Computed values

According to r2SCAN meta-GGA, BaPd2Si (Pmmn) has an E$_{f}$ of -0.75 eV per atom.
According to HSE06 hybrid DFT, ZrVSi (P$\bar{6}$2m) (remark: doubtful) has an E$_{f}$ of -0.87 eV per atom.
According to RPA@r2SCAN, SnTe (stannous telluride) (P6$_{3}$/mmc) (from an initial WZ structure) has an E$_{f}$ of -0.05 eV per atom. As measured, SnTe (Fm-3m) has a formation enthalpy of -59.4 kJ/mol.
According to HSE06 hybrid DFT, Y3Ta2N5O2 (I4/mmm) (remark: doubtful: it includes the strain energy of another functional's geometry) has an E$_{f}$ of -1.94 eV per atom.